DFT results

Calculations on Ga on P's site in zinc-blende InP [F-43m] (net spin 0 μB at charge +4 and 1 μB at charge +3, in a metastable form at charge +3) with HISS (remark: it has rearranged away from the named sites; one charge is never the lowest (negative U); other motions may carry the capture; such barriers missed their lab check, and real ones can be far lower) yield an electron capture barrier from Marcus theory (initial charge state +4) of 0.64 eV. Calculations on diffusion of interstitial hydrogen in trinickel silicide [Pm3̄m, cubic] (without tunneling correction) with PBEsol + harmonic transition-state theory on rescaled r2SCAN geometries and vibrations (remark: not checked against measurements) yield a common logarithm of the diffusion constant in m² s⁻¹ at 100 °C of -23.7, a common logarithm of the diffusion constant in m² s⁻¹ at 400 °C of -15.4, a common logarithm of the diffusion constant in m² s⁻¹ at 800 °C of -11.6, a diffusion Ea (local Arrhenius slope, 400 °C) of 1.38 eV and a log₁₀[D₀/(m² s⁻¹)] at 400 °C of -5.1. With ωB97X-D3(BJ), we obtain for the homogeneous gas-phase protolytic reaction between SiHCl₃ and CH₃CH(CH₃)OH producing SiCl₃OCH(CH₃)₂ and H₂ a new Si–O bond length in the first product of 1.61 Å, a Si–O Mayer bond order in the first product (new bond) of 1.30, a charge on Si in the first product from Hirshfeld population analysis of 0.40 e, a distance between the two newly bonded H atoms in the second product of 0.76 Å and a Mayer bond order of the newly formed hydrogen–hydrogen bond in the second product of 1.00. Calculations on a metal-ferroelectric-metal stack of (111)-oriented Pca2_1 ZrO₂ and Ni(111) electrodes at zero bias (6 cation layers thick, fcc Ni strained to match the film, abrupt interfaces, single domain, polarization referenced to cubic fluorite) with RPBE on r2SCAN+rVV10 geometries (remark: the same calculation in HSE06 missed its lab check) yield a Φn (P pointing away from the interface) of 1.31 eV, an n-type Schottky barrier with polarisation pointing towards the interface of 1.38 eV, a p-type SBH (polarization away from the interface) of 2.61 eV and a depth of the valence-band maximum below the electrode Fermi level (P toward the interface) of 2.54 eV. With r2SCAN+rVV10, we obtain for a surface Si atom (bonded to 3 O, and to O of the adsorbate; 1.2 Å below the adsorbate-free surface's top heavy atom) beside reacted MeCHO (inserted into a surface Si-O bond) on amorphous SiO₂ with 4.1 OH groups/nm² (adsorption density 0.69 nm⁻²) (remark: one small patch, and a learned potential made the glass; the surface is metastable, as it has a lower form; other products may be lower) a d_Si-O of 1.61 Å and a substrate–adsorbate bond distance d(Si–O) of 1.64 Å. With ωB97M-V without VV10//ωB97X-D3(BJ), we obtain for gaseous AlH(OMe) (name: hydrido(methoxo)aluminium) a dipole moment of 1.29 D. Calculations on the aqueous equilibrium [Ga(H2O)6]³⁺ + C2H2O2S²⁻ ⇌ [Ga(C2H2O2S)(H2O)4]⁺ + 2 H2O (ligand, in any protonation state: thioglycolate) with PBE0-D3(BJ)/SMD//B3LYP-D4 with 12 explicit outer waters (remark: the same calculation in ωB97M-V/SMD missed its lab check; the method's mean absolute error on like measurements is 2.2 log units) yield a log10 of the complex formation constant at 25 °C of 15.8. With B3LYP-D4/C-PCM, we obtain for the second transition state in the aqueous cleavage of the Si-N bond of Si(OH)3-NHSiH3 (a cluster model of silicon nitride) by acid hydrolysis with H3O⁺ (3 further explicit waters, etchant at 1 mol/L, associative path; at this point: H transfer) a Si-N bond distance (bond to the leaving group) of 1.965 Å and an imag. freq. (abs. value) of 496 cm^-1. With DFT-HSE06, we obtain for an oxygen interstitial defect in β-silicon nitride (spin magnetic moments of 0 and 1 μB in charge states 0 and -1, respectively) (remark: a lower electronic state was found; one charge is never the lowest (negative U); such values missed their lab check) an E_rel (q = 0, from the q = -1 geometry) of 2.68 eV, a Huang-Rhys parameter for charge state 0, from the relaxed geometry of charge state -1 of 28, an accepting-mode phonon energy ħΩ for charge state 0, along the 0/-1 configuration coordinate of 94 meV and an accepting-mode phonon energy ħΩ for charge state -1, along the 0/-1 configuration coordinate of 55 meV. With DFT-r2SCAN, we obtain for a sodium interstitial defect in ordered Hf₀.₅Zr₀.₅O₂ [P1̄, triclinic] (ordered phase of the alloy) a nearest-neighbour Na–O distance, charge state 0 of 2.06 Å. With r2SCAN+rVV10, we obtain for Cu(111) slab, initially bare, with O surface coverage of 6.1 atoms per square nanometre (simulation cell with a 0.66 nm² cross-section parallel to the surface) (remark: from a provisional projection) a mean O-Cu ICOHP (added O bonded to 3 Cu, in an hcp hollow) of -2.53 eV and a mean O-Cu bond order ICOBI (added O bonded to 3 Cu, in an hcp hollow) of 0.31. Calculations on a vacuum-separated HfO₂ (100) slab containing 2 cation layers and constructed from the monoclinic structure (space group P21/c) (clean surface) with HSE06 on r2SCAN+rVV10 geometries (remark: this method missed its lab check; the k-mesh can miss a band edge) yield a bulk-referenced ionization potential (average of the two surfaces) of 8.45 eV. Calculations on Ni(CH3N(CH2)CH2CH2N(CH3)CH3)Cl2 adsorbed on Al/Ni-terminated NiAl(110) with optB88-vdW//rev-vdW-DF2 (remark: the same calculation in rev-vdW-DF2 missed its lab check; some starts fell apart, so it may be short-lived) yield a formation energy w.r.t. Ni(s) + CH₄(g) + NH₃(g) + HCl(g) + H₂(g) of 3.24 eV. Calculations on the gas-phase dissociative electron attachment e⁻ + ZnMe(O2CH) → Zn(O2CH) + CH3⁻ with PBE0-D3(BJ)//ωB97X-D3(BJ) (remark: not checked against measurements) yield a minimum energy thermochemically required for the reaction at 0 K of 3.10 eV. With ωB97M-V//PBE0-D3(BJ), we obtain for gaseous Ni(Me-amd)2 (Me-amd: N,N'-dimethylacetamidinato) an ET − ES of 23.8 kJ mol⁻¹. Calculations on a Zn atom (bonded to 4 O; 3.53 Å from the defect) at interstitial H (charge -1; as a hydroxyl; nearest metals Zn at 2.4 Å, Zn at 2.5 Å, In at 2.6 Å, In at 2.8 Å and In at 3.0 Å) in amorphous mixed oxide of indium, gallium and zinc in the atomic proportions 2:1:1 with DFT-r2SCAN (remark: such values missed their lab check; a learned potential made the glass; metals trap two of the electrons, and in HSE06 such forms are almost never as stable as charge +1) yield a C_Q (e²qQ/h) of ⁶⁷Zn of -13.4 MHz and a quadrupolar asymmetry of 0.09. Calculations on an H atom (neighbours Zn at 1.80 Å (which has 3 O), In at 1.92 Å (5 O); nearest O at 2.60 and 2.62 Å) at an O vacancy holding one H (charge +1; as H on metal; the missing O was bonded to 1 In, 1 Ga and 2 Zn; nearest metals Zn at 2.1 Å, Ga at 2.1 Å, In at 2.1 Å, Zn at 2.3 Å and Zn at 3.3 Å) in InGaZnO₄ with an amorphous structure with DFT-r2SCAN (remark: such values missed their lab check, which had only other elements; a learned potential made the glass) yield an electric quadrupole coupling constant C_Q of the ²H nucleus of 0.049 MHz and a quadrupolar asymmetry of 0.29. Calculations on an isolated pair of neutral Zn and Y atoms (lowest electronic state found) with scalar-relativistic r2SCAN yield a HOMO energy at 0.25 Å of -4.12 eV, a HOMO energy at 0.3 Å of -4.36 eV, a HOMO energy at 0.35 Å of -4.29 eV, a HOMO energy at 0.4 Å of -3.16 eV, a HOMO energy at 0.45 Å of -2.52 eV and a HOMO energy at 0.5 Å of -3.39 eV. With HSE06 (partly with r2SCAN force constants) + T-matrix and Boltzmann transport, we obtain for a sodium atom occupying a carbon lattice site in 4H-silicon carbide (4H structure, Na relaxed to an interstitial-like position next to the vacant hexagonal carbon site, defect charge +3, excluding scattering by free carriers, mean over crystal directions) (remark: the same calculation in r2SCAN missed its lab check on dopants that give free carriers; the defect's scattering is probably a little low; from a small supercell, whose images affect the defect strongly) a lattice contribution to the thermal conductivity at 300 K with 1 × 10¹⁷ defects per cm³ of 468 W m⁻¹ K⁻¹, a phonon thermal conductivity at 300 K and a defect density of 1 × 10¹⁸ cm⁻³ of 440 W m⁻¹ K⁻¹, a lattice thermal conductivity (LTC) with 1 × 10^19 defects/cm^3 at T = 300 K of 317 W m⁻¹ K⁻¹ and a phononic thermal conductivity at 300 K with 1 × 10²⁰ defects per cubic centimeter of 132 W m⁻¹ K⁻¹. With HISS + transition-state theory with a kT/h prefactor, we obtain for the •Si≡O3 defect near the interface of SiO₂ on Si-strained Si₀.₇₅Ge₀.₂₅(001) (3.6 Å into the amorphous SiO2 from interface 2, total charge 0, reaction: Si-H + H′2 → Si-H′ + HH′) (remark: one path at one site in one model; the same calculation in HSE06 missed its lab check) a log10(kf/s⁻¹) with zero-point energy correction at 125 °C of -18.8, a log10(kf/s⁻¹) with zero-point energy correction at 400 °C of -5.6, a log10 k_−1 (k_−1 in s⁻¹, reverse step, ZPE-corrected) at 125 °C of -23.9 and a log10 k_−1 (k_−1 in s⁻¹, reverse step, ZPE-corrected) at 400 °C of -8.6. Calculations on initially bare Si0.5Ge0.5(100), with buckled dimers (p(2×2)), after adsorbing 0.8 HF per nm² (simulation cell with a 1.23 nm² cross-section parallel to the surface) with r2SCAN+rVV10 (remark: one random arrangement of the alloy) yield a nbb,broken per simulation cell of 0.0. With r2SCAN + defect scattering theory, we obtain for an antimony atom occupying an aluminum lattice site in ruthenium aluminide [Pm3̄m, cubic] (remark: not checked against measurements) a residual resistivity per atomic percent in the dilute limit of 0.428 μΩ cm per at.%. With ωB97M-V/SMD//B3LYP-D4 with no outer waters, we obtain for the aqueous conversion of [Cd(HO2)3(H2O)2]⁻ (distorted trigonal bipyramidal, singlet, ligand bound by 3 O, protonated at O ×3) to [Cd(HO2)2(H2O2)(OH)(H2O)]⁻ (trigonal bipyramidal, singlet, ligand bound by 2 O and 1 OH, protonated at O ×3 and coordinated O) (balanced by liquid water; ligand, in any protonation state: peroxide) (remark: not checked against measurements) a ΔG⦵ at 25 °C of -1.7 kJ mol⁻¹. Calculations on two H sitting in one O vacancy of amorphous In-Ga-Zn oxide having In:Ga:Zn = 3:1:2 with HSE06 (relaxed in HSE06) (remark: a learned potential made the glass; not checked against measurements; the RPA puts such levels lower in energy) yield a σ of ε(+2/0) over sites of 0.20 eV and a standard deviation over sites of the transition level ε(+2/0), including any exothermic hop at each charge of 0.22 eV.